DFT results

We ran RPBE//rev-vdW-DF2 on CH<sub>3</sub> adsorbed on Rh(211) with a precoverage of 2.8 CH<sub>2</sub>CHCH<sub>2</sub> nm⁻² (surface cell area 1.07 nm²) (remark: the same calculation in rev-vdW-DF2 missed its lab check on clean surfaces) and found that its adsorption energy (negative if bound) is -1.14 eV and its change in adsorption energy from the clean surface (positive if weaker) is 0.74 eV.
When the reaction of adsorbed WF<sub>6</sub> with adsorbed AlH<sub>3</sub> to form adsorbed WF<sub>5</sub> and AlH<sub>3</sub>F on W(110) is calculated with r²SCAN+rVV10//rev-vdW-DF2 (remark: the same calculation in rev-vdW-DF2 missed its lab check; an adsorbed state has a lower form, perhaps behind a barrier; the path may rise further; only an estimate, as no saddle converged), the activation barrier from the separately adsorbed reactants is 0.25 eV.
We ran HSE06 on r²SCAN geometries on α-Ga<sub>2</sub>O<sub>3</sub> (R-3c) with a 3.12% Sn fraction on the Ga sublattice (1.3×10²¹ cm⁻³) (non-SOC calculation, ordered array of neutral impurities, host at its undoped r2SCAN lattice constants) (remark: this method missed its lab check) and found that its Fermi level above the valence band edge is 5.717 eV, its optical effective mass of the electrons is 0.418 m_e and its unscreened plasma energy is 2.07 eV.
We ran HSE06-D3(BJ)//r²SCAN+rVV10 with a ωB97M-V cluster correction on the etch step (*O)3SiF + HF(g) + H2O(g) → (*O)2SiF2 + *OH + H2O(g) (HF breaking the Si-O back bond, with H2O as the proton's relay; biaxially strained by -2%) on α-cristobalite SiO2(101) with 4.9 single silanols per nm² (1.57 nm² cell) (remark: r2SCAN+rVV10 missed its lab check on barriers) and found that its activation barrier (from the adsorbed state) is 1.41 eV, its transition-state energy (relative to the separated reactants) is 0.22 eV and its reverse barrier (from the adsorbed products) is 0.62 eV.
When a single Au adatom at a B step (with a triangular microfacet) of Ru(0001) is calculated with transition-state theory on r²SCAN+rVV10 with PBEsol's prefactor (remark: this method missed its lab check on barriers; the program warned about an electronic state; the slab's magnetism may be an artefact), the rate per path of descending the step by a hop (25 °C) is 110000 s⁻¹, the rate per path of descending the step by a hop (100 °C) is 2.7e+06 s⁻¹, the rate per path of descending the step by a hop (250 °C) is 1.1e+08 s⁻¹ and the rate per path of descending the step by a hop (400 °C) is 8.2e+08 s⁻¹.
When Pt on Zr's site in monoclinic ZrO2 [P21/c] (charge +2, spin 1, about C1 symmetry, nucleus: O with 1 Pt at 1.95 Å and 3 Zr at 2.27 to 2.65 Å, 3.02 Å from the atom with the most spin) is calculated with PBEsol on HSE06 geometries (remark: a lower, rearranged state exists), the isotropic ¹⁷O hyperfine coupling a is -5.02 MHz, the axial ¹⁷O hyperfine coupling b (A∥ = a + 2b) is -14.6 MHz, the quadrupole coupling eQVzz/h of ¹⁷O is 5.38 MHz and the net spin on the atom (in its Voronoi cell) is 0.219 electrons.
When P in place of Mo at the coincidence heterointerface of tetragonal MoSi<sub>2</sub>(110) and pure Ru(0001) (area per solute 1.24 nm², surface cell ratio 7:19, relative rotation 4.2°, residual Ru strain 1.6% / 1.3%) is calculated with RPBE (remark: the same calculation in r2SCAN missed its lab check; an idealized interface, with no sites tried inside the Ru; the conductor would break within itself first), the Rice-Wang change in the work of separation per solute atom (negative if embrittling) (solute on the Ru fracture surface) is -2.70 eV.
We ran PBEsol on a P–Si defect pair (PGe–SiGe) in diamond-cubic germanium [Fd-3m] (at the measured lattice, charge +1, C3v symmetry, local vibrational mode: the 3rd highest of 3, 2-fold degenerate) and found that its harmonic wavenumber (64-site cell, one k-point) is 322 cm-1.
When the reaction W-O + H2 → W-H + H-O of one molecule with one W-O bond in amorphous-phase WO<sub>3</sub> (at one 1.7 Å bond picked for a low product, with the attacked W bonded to 4 O, and the leaving O to 1 W) is calculated with PBE0-D3(BJ) on r²SCAN+rVV10 geometries (remark: a learned potential made the glass; its cells are open ones, with large voids; reducing the cations instead may be far more favourable; the attacked bond doesn't fully break), the calculated gap of the cell at Γ (at the transition state) is 4.20 eV and the calculated gap of the cell at Γ (in the product) is 4.37 eV.
When a Sb atom occupying a Ga lattice site (SbGa) in CuAu-I ordered In<sub>0.5</sub>Ga<sub>0.5</sub>As [P-4m2] (M<sub>tot</sub> = 0 μ_B at q = +2, M<sub>tot</sub> = 1 μ_B at q = +1) is calculated with HISS (remark: such values missed their lab check), the relaxation energy (charge +2, from the geometry of charge +1) is 0.22 eV, the Huang Rhys factor (charge +2, from the geometry of charge +1) is 13, the effective phonon energy (charge +2, along the +2/+1 configuration coordinate) is 16 meV, the relaxation energy (charge +1, from the geometry of charge +2) is 0.20 eV, the Huang Rhys factor (charge +1, from the geometry of charge +2) is 13 and the effective phonon energy (charge +1, along the +2/+1 configuration coordinate) is 15 meV.
We ran ωB97X-D3(BJ) on the transition state of the gas-phase protolysis SnH2Cl2 + H2 → SnH3Cl + HCl (singlet path) and found that its Sn-Cl distance (breaking bond) is 2.71 Å, its Sn-Cl Mayer bond order (breaking bond) is 0.49, its H-H distance (breaking bond) is 0.95 Å, its H-H Mayer bond order (breaking bond) is 0.45, its Sn-H distance (forming bond) is 1.92 Å and its Sn-H Mayer bond order (forming bond) is 0.44.
We ran LAK on r²SCAN geometries on an O atom (bonded to 3 In and 1 Zn; 2.99 Å from the defect) at an O vacancy with one H 2.7 Å away (charge -1; as H on metal; the missing O was bonded to 3 In; the metals nearest to the vacant site are Ga at 1.6 Å, In at 2.1 Å, In at 2.1 Å, In at 2.2 Å and In at 3.9 Å) in amorphous multicomponent oxide with In, Ga and Zn cations in a mole ratio of 10:1:1 (remark: such values missed their lab check; a learned potential made the glass; it may ionize in a larger cell; metals trap two of the electrons, and in HSE06 such forms are almost never as stable as charge +1) and found that its quadrupole coupling C_Q of ¹⁷O is -1.86 MHz.
We ran HSE06 on a La–W defect pair (LaHf–WHf) in ordered Hf<sub>0.5</sub>Zr<sub>0.5</sub>O<sub>2</sub> [Pc] (polar orthorhombic phase, Hf and Zr in alternate (001) planes, charge -1, spin 1, about C1 symmetry, nucleus: Zr with 7 O at 2.03 to 2.26 Å, 3.45 Å from the atom with the most spin) (remark: hardly checked against measurements for such a metal; the isotropic part is numerically unsure by about 3 MHz; the isotropic part lacks core polarization) and found that its isotropic ⁹¹Zr hyperfine coupling a is -6.10 MHz.
When C on O's site with added H near the interface of amorphous SiO2 on amorphous InGaZnO4 (1.2 Å into the amorphous SiO2 from interface 1) is calculated with HSE06 (remark: one site in one model; the passivant doesn't stay bonded at the defect; the defect moves or rebonds away from this site), the net spin moment (charge state +4) is 1 μB and the largest Hirshfeld spin of one atom, on In (charge state +4) is 0.57 μB.
We ran RPBE//rev-vdW-DF2 on SiH<sub>4</sub>(ads) → SiH<sub>3</sub>(ads) + H(ads) on acetylacetonate-covered Ir(111) (1.9 ligands/nm²) (1.61 nm² cell, acac: acetylacetonate) (remark: an adsorbed state may be short-lived; it may split as it lands; the path may rise further; only an estimate, as no saddle converged; the reactant is unbound in this method, so this means little) and found that its activation barrier from the adsorbed reactant is 0.29 eV.
When the reaction Sn-O + H2 → Sn-H + H-O of one molecule with one Sn-O bond in amorphous-phase SnO<sub>2</sub> (for one representative 2.03 Å Sn–O bond, attacked Sn coordinated by 6 O, leaving O by 3 Sn, at 107° and 127° to the breaking bond) is calculated with r²SCAN+rVV10 (remark: a learned potential made the glass), the zero-point correction to the energy of the molecule beside the bond before it reacts (relative to the free gas and the empty glass) is 0.17 eV.